Simulation summary

compound, space group, system, method, result
HfNbSn2S8, P3m1, "Bi substituting for Sn (site 2 of 2), 1 in 6", r2SCAN+D3(BJ), electronic DOS in a window of about ±0.4 eV centered on the Fermi energy 0.238 states/eV per atom
LiSnAs, R-3m, -, PBEsol, Voigt–Reuss–Hill shear modulus 28.36 GPa; modulus of elasticity (Hill average) 70.01 GPa; elastic stiffness constant C11 88.11 GPa; elastic stiffness constant C12 33.10 GPa; elastic stiffness constant C13 24.87 GPa
La2GeI2, "R-3m, No. 166", -, PBEsol+D3(BJ), E_f -1.56 eV atom⁻¹
Y6Sb5Se, "C2/m, No. 12", "(010) facet, 6.4 Å film", r2SCAN, surface energy σ 1.23 J/m^2
ZrTi6Sb6, "P6/mmm, No. 191", "(10-11) facet, 12.9 Å film", r2SCAN, surface energy σ 1.14 J/m^2
RhCoCuAl3, Amm2, "(010) surface, 8.3 Å film", MS-B86bl, work function Φ 4.68 eV
Mg2Y3Sc, P4/mmm, "(101) surface, 10.4 Å film", PBEsol, electronic DOS in a window of about ±0.2 eV centered on the Fermi energy 1.527 states/eV per atom
TiPt2, "Immm, No. 71", -, MEAM (force field), bulk elastic modulus 237 GPa